Calculated properties

Compound & Space group & Theory & Magnetic moment per atom [μB/atom] \\
\hline
Co15Ni2Pd & P-62m, no. 189 & r2SCAN & 1.6 \\